Computed values

MgCdZn2Te4 (Cm, no. 8), biaxially strained by +0.75% in the (001) plane / r2SCAN / longest distance from Zn to its first shell of neighbours: 2.683 Å / strain normal to the (001) plane: -0.746 %